F5GeSe2 [C2/m, No. 12]
functional: r²SCAN+rVV10
remark: has imaginary modes; without LO-TO splitting
top zone-centre optical mode: 687 cm⁻¹

Ag2S3SeSiSr [P1, No. 1]
functional: r2SCAN meta-GGA
remark: without LO-TO splitting
top zone-centre optical mode: 512 cm⁻¹

GeHg2P4Si [I-4, No. 82]
functional: r2SCAN meta-GGA
remark: without LO-TO splitting
top zone-centre optical mode: 459 cm⁻¹

BaO7Rb2U2 [I4/mmm, No. 139]
functional: r²SCAN+U
remark: has imaginary modes; without LO-TO splitting
top zone-centre optical mode: 692 cm⁻¹

MoO2Br2 [Cc]
functional: r²SCAN+rVV10
remark: without LO-TO splitting
top zone-centre optical mode: 944 cm⁻¹

La5Nb2O12 [C2/m]
functional: r2SCAN meta-GGA
remark: without LO-TO splitting
top zone-centre optical mode: 712 cm⁻¹

Bi2O2S [Pnnm, No. 58]
functional: r2SCAN meta-GGA
remark: without LO-TO splitting
top zone-centre optical mode: 546 cm⁻¹

F4MnV [P21/c, No. 14]
functional: r²SCAN+U
remark: without LO-TO splitting
top zone-centre optical mode: 486 cm⁻¹

H8MnN4S4Sb2 [C2/c, No. 15]
functional: r²SCAN+rVV10
remark: without LO-TO splitting
top zone-centre optical mode: 3421 cm⁻¹

InSe3Te [P21/m, No. 11]
functional: r²SCAN+rVV10
remark: has imaginary modes; without LO-TO splitting
top zone-centre optical mode: 216 cm⁻¹

Na2ZnB6O11 [C2/c]
functional: r2SCAN meta-GGA
remark: without LO-TO splitting
top zone-centre optical mode: 1523 cm⁻¹

Ba5Mn4O21Y8 [I4/m, No. 87]
functional: r²SCAN+U
remark: without LO-TO splitting
top zone-centre optical mode: 603 cm⁻¹